Calculated properties

barium copper oxide Ba2Cu2O3 (space group C2/m), (100) face, 19.4 Å thick film; SG4; surface energy 0.47 J/m2
Ir5InAl4 (space group P4/mmm); DFT-HSE06 (remark: doubtful: it includes the strain energy of another functional's geometry); formation energy -0.98 eV/atom
HfZr2S3Se3 (space group Cm), 2D slab, layer number N = 1; TASK (remark: doubtful); electron affinity 4.71 eV
RbAg3Se2 (space group C2/m), (100) surface, 15.0 Å film; SCAN+rVV10; electron affinity 3.84 eV